HSE06 ΔSCF on r²SCAN geometries run on cubic BAs (F-43m), As–Be defect pair (As_B–Be_B), charge -1, atom: Be with 4 As at 2.12 to 2.14 Å, part of the defect (remark: such values missed their lab check, which had only other elements; one k-point can split like atoms by about 0.3 eV) finished: Be 1s XPS chemical shift vs. Be on the B site (q = -1) = 0.23 eV
PBEsol ΔSCF on r²SCAN geometries run on zinc-blende GaAs (F-43m), Be on Ga's site next to Ga on As's site, charge +1, atom: Be with 3 As at 2.21 to 2.22 Å and 1 Ga at 2.79 Å, part of the defect (remark: such values missed their lab check, which had only other elements; the ground state's spin is unsure; one k-point can split like atoms by about 0.3 eV; less sure, as charge may have moved towards the hole) finished: Be 1s XPS chemical shift vs. Be on the Ga site (q = -1) = 0.57 eV
PBEsol ΔSCF on r²SCAN geometries run on cubic C (Fd-3m), Be–Sn defect pair (Be_C–Sn_C), charge 0, atom: Be with 6 C at 1.66 to 1.89 Å and 1 Sn at 2.06 Å, part of the defect (remark: such values missed their lab check, which had only other elements; one k-point can split like atoms by about 0.3 eV) finished: Be 1s XPS chemical shift vs. Be on the C site (q = -2) = 6.83 eV
PBEsol ΔSCF on r²SCAN geometries run on 4H-SiC (P63mc), Be on Si's site next to O on C's site, 4H polytype, charge 0, on the C site with 4 Si at 1.88 to 1.90 Å and the Si site with 4 C at 1.88 to 1.89 Å, atom: Be with 3 C at 1.79 to 1.80 Å, part of the defect (remark: such values missed their lab check, which had only other elements) finished: Be 1s XPS chemical shift vs. Be on the Si site (q = -2) = 1.43 eV